First-principles data

CoDyB in No. 129; r²SCAN+rVV10 (remark: 4f moments left out); magnetic moment 0.00 μB per atom
CoTe7Se8O32 in No. 1; HSEsol; density 4.76 g/cm³; energy above competing phases 45 meV/atom
KFeP in P4/nmm; r²SCAN+rVV10; bulk modulus 35 GPa
Nd3SbO7 in No. 63; HSE06 (remark: 4f levels left out); calculated least direct gap 4.86 eV; calculated band gap with spin-orbit coupling 4.59 eV
ordered Hg0.25Cd0.75 in No. 194; r²SCAN+rVV10; volume 21.6 Å³ per atom
V2Ni2O7(010) surface in No. 14; r²SCAN+U; surface energy 0.72 J/m²
Ga4Nb2Dy(001) surface in No. 139; r2SCAN; surface energy 1.75 J/m²
Ti11O18 in No. 1; r²SCAN+rVV10; bulk modulus 211 GPa
Ge13Sb13OTe32 in P1, no spin; r²SCAN+rVV10; formation energy -0.06 eV per atom
Nd2GaTe in Cmcm; r2SCAN; energy of the cheapest swap of two unlike atoms 0.56 eV
Ta32ZnCa7O88 in No. 5; r2SCAN; density 7.61 g/cm³; energy above competing phases 7 meV/atom; cohesive energy 7.24 eV/atom
LaPd5 in P6/mmm, (0001) surface, slab: large; RPBE; adsorption energy of H by RPBE -0.545 eV